Computed values

formula, symmetry, functional, MLIP-relaxed volume [Å³ per atom], formation energy from a machine learning potential at its own optimized geometries [eV/atom], "ML-potential decomposition energy (negative if stable, all structures relaxed with the same potential) [meV atom⁻¹]"
Ta2Ru, "P4/mmm, #123", "the learned potential PET-MAD, at its own relaxed structure and not DFT's", 16.50, -0.287, 36
LaAu3, Pmmn, "the learned potential PET-MAD, at its own relaxed structure and not DFT's", 22.60, -0.699, 31
ZnSc2O4, "R3m, #160", "the learned potential PET-MAD, at its own relaxed structure and not DFT's", 12.20, -3.144, 100
BaCo4Pt2, "P-3, #147", "the learned potential PET-OMATPES, at its own relaxed structure and not DFT's", 17.39, -0.336, 57